cubic BN; r2SCAN+D3(BJ); conduction-band effective mass 0.37 m_0
trigonal BeZnSeTe (P3m1); DFT (r2SCAN); conduction-band effective mass 0.18 m_0
GaSb, at 3 GPa; WC; conduction-band effective mass 0.02 m_0; vs experiment: GaSb (zincblende, F-43m) at ambient pressure: electron mass = 0.044 m_e (300 K)
trigonal GaAl$_3$N$_4$ (P3m1); PW91; conduction-band effective mass 0.28 m_0
ZrHfO4 (I41/a); SCAN; conduction-band effective mass 0.86 m_0
MgCN2 (R-3m); DFT (LDA); conduction-band effective mass 0.88 m_0
zinc-blende BP (F$\bar{4}$3m); PBE+D4; conduction-band effective mass 0.31 m_0; vs experiment: electron mass = 0.67 m_e (zincblende, 300 K)
tetragonal ScAl$_2$N$_3$ (I$\bar{4}$m2); PW91; conduction-band effective mass 0.47 m_0
TiSiC2 (P3m1); DFT-PBEsol (remark: doubtful); conduction-band effective mass 0.25 m_0
ZnSe, +1.5% biaxial strain in the (001) plane; DFT-PBE; conduction-band effective mass 0.10 m_0; vs experiment: unstrained ZnSe (zincblende, F-43m): electron mass = 0.14 m_e (300 K)
tetragonal Al$_4$AsP$_3$ (P$\bar{4}$m2); DFT-PBEsol; conduction-band effective mass 0.30 m_0
zinc-blende GaP (F-43m); DFT-PBE; conduction-band effective mass 0.10 m_0; vs experiment: electron mass = 0.25 m_e (n-type, cyclotron mass, B along [100], pulsed-field cyclotron resonance)
cubic KAg$_3$Cl$_4$ (Pm$\bar{3}$m); DFT-PBEsol; conduction-band effective mass 0.28 m_0
cubic C (Fd$\bar{3}$m), -2% biaxial strain in the (001) plane; GLLB-SC; conduction-band effective mass 0.39 m_0; vs experiment: unstrained C (diamond, Fd-3m): electron mass = 0.386 m_e (single crystal, conductivity, time-resolved cyclotron resonance)
InP, +1.5% biaxial strain in the (001) plane, other dimensions held; DFT-PBEsol; conduction-band effective mass 0.03 m_0; vs experiment: unstrained InP (F-43m): electron mass = 0.08 m_e (300 K)
zinc-blende ZnS (F-43m), at 3 GPa; DFT-PBEsol; conduction-band effective mass 0.18 m_0; vs experiment: ZnS (zincblende, F-43m) at ambient pressure: electron mass = 0.34 m_e (average mass at zone centre)